Formula; Symmetry; Method; Average volume per atom [A^3/atom]
TiB2O5; Amm2; r2SCANh; 10.5
MgZnSe2; R3m; r2SCAN+rVV10; 24.2